DFT-PBEsol predicts that A15 Ta₃Au (No. 223) has an average DOS within approximately ±0.4 eV of the Fermi level of 1.105 states/eV per atom. DFT-r2SCAN predicts that neutral Hᵢ in Ti₃Zn₂N (No. 213) (24-atom supercell, referenced to the pure elements) has a ΔE_f of -0.34 eV. EAM (force field) predicts that Pd₃PtNi₆ (No. 6) has a volume per atom of 12.6 Å^3/atom. MACE-MPA-0 (machine-learned potential) predicts that S(O) (site 3 of 3) in La₂ZnPtO₆ (No. 14) (substituted fraction x = 1/24) has a substitutional energy of 2.87 eV. HSEsol predicts that a 2D form of HfZr₂S₆ (No. 162) (1-layer) has a calculated band gap of 1.95 eV. optB88-vdW predicts that neutral Sᵢ in Ca₂SnS₄ (No. 40) (28-atom supercell, referenced to the pure elements) (remark: doubtful: it includes the strain energy of another functional's geometry) has a ΔE_f of 0.41 eV. DFT-r2SCAN predicts that neutral Liᵢ in infinite-layer CaCuO₂ (32 atoms/cell) has a maximum host-atom displacement of 0.450 angstrom. PET-OMat-S (machine-learned potential) gives Li substituting for Ni in Sc4Ni2ZnGa (R-3m) (1 in 8) a substitutional energy of 0.84 eV. vdW-DF2 gives Sc₃MnRu₂ (No. 123) a magnetic moment per atom of 0.45 μB/atom. DFT-HSE06 gives a neutral Ni vacancy in NiCu2Si (I-4m2) (32-atom cell, from the pure elements) (remark: doubtful: it includes the strain energy of another functional's geometry) a ΔE_f of 1.06 eV. DFT-PBEsol gives Ge substituting for Mg in MgTa2O6 (P42/mnm) (1 in 4) a substitutional energy of 4.50 eV. DFT-r2SCAN gives the (110) surface of Rh2Sn (Pnma) (5.0 Å film) an average DOS within approximately ±0.2 eV of the Fermi level of 1.165 states/eV per atom. DFT-PBEsol gives Cr(Al) in V₂AlC MAX phase (No. 194) (25% Cr substitution) an average DOS within approximately ±0.4 eV of the Fermi level of 0.577 states/eV per atom. DFT-HSE06 gives the (112̄0) surface plane of Y₂NiAs₂ (No. 194) (4.0 Å slab) an ionisation energy of 4.50 eV. WC gives the (110) surface plane of Sc₃PdNi₂ (No. 123) (9.0 Å slab) (remark: doubtful: it includes the strain energy of another functional's geometry) a surface energy σ of 1.55 J/m². DFT (LDA) gives a (111) thin film of MoO₂ (thickness ≈ 8 Å) (remark: doubtful) a maximum local spin moment of 1.478 μB. DFT-PBEsol predicts that Al substituting for Sn in Ba2ZnSn (P21/m) (1 in 8) has a substitutional energy of 1.46 eV. DFT-PBEsol predicts that Fe₉Se₄S₄ (No. 139) (remark: doubtful) has a mass per unit volume of 6.410 g/cm3, an average nearest-neighbour interatomic distance of 2.188 angstrom, a unit-cell parameter a of 7.175 angstrom, a c-axis length of 9.528 angstrom, a mean nearest-neighbour (NN) distance of selenium for a coordination number of 4 of 2.319 angstrom and a mean nearest-neighbour (NN) distance of sulfur for a coordination number of 4 of 2.161 angstrom. PET-OMAD-S+D3(BJ) (machine-learned potential) gives InGaS₂ (No. 186) a second-order elastic constant C44 of 13.88 GPa and a Poisson's ratio (Voigt–Reuss–Hill average) of 0.275. DFT-r2SCAN predicts that In(Mg) (site 1 of 3) in MgTe (No. 160) (substituted fraction x = 1/21) has a net μ_spin per cell of 1 μB and a maximum local spin moment of 0.251 μB. DFT-HSE06 gives the (101) surface plane of Zr₄AuAs (No. 124) (6.3 Å slab) a calculated band gap of 0.00 eV. rMS-RPBEl predicts that the (112̄0) surface plane of SrAuAg (No. 187) (4.7 Å slab) (remark: doubtful: it includes the strain energy of another functional's geometry) has a surface energy σ of 0.72 J/m². HSE06+D3(BJ) gives a sheet of NbCoTe2 (Cmce) (2 layers) a calculated band gap of 0.00 eV. r²SCAN+rVV10 predicts that the (112̄0) surface plane of SiSn (No. 186) (4.2 Å slab, dangling bonds saturated with H) has an ionisation energy of 5.60 eV. SevenNet-l3i5 (machine-learned potential) gives La2CuSn6 (Amm2) a lowest zone-center optical phonon frequency (negative if imaginary) of -38.85 cm^-1. DFT-r2SCAN predicts that Br substituting for Te (site 1 of 2) in Pb5SSe2Te2 (Fmm2) (1 in 6) has a unit-cell parameter a of 6.287 angstrom, a cell parameter along the b axis of 6.316 angstrom, a c-axis length of 31.63 angstrom, a mean distance between the dopant and its 6 nearest neighbours of 3.239 angstrom and a change in cell volume per atom of -0.651 %. PET-OMAD-S (machine-learned potential) gives neutral Zr(Ir) (14-fold site) in ZrIr (No. 11) (supercell of 32 atoms, under iridium-rich conditions) a ΔE_f of 3.96 eV. SevenNet-0+D3(BJ) (machine-learned potential) gives Hf(Ti) in 1T-TiS₂ (No. 164) (substituted fraction x = 1/9) a substitutional energy of -0.56 eV. DFT-r2SCAN predicts that Ag2BaFeV2O8 (P-3m1) has a ΔH_f of -2.10 eV per atom. DFT-PBEsol predicts that the (110) surface of TaFe (Pm-3m) (6.4 Å film) has a WF of 4.60 eV. DFT-PBEsol gives the (112̄0) surface plane of Mo₂CSi (No. 187) (7.4 Å slab) a WF of 4.25 eV. DFT-PBEsol gives Cu(Pd) (13-fold site) in Pd₆Al₅ (No. 12) (substituted fraction x = 1/18) an average DOS within approximately ±0.4 eV of the Fermi level of 0.370 states/eV per atom.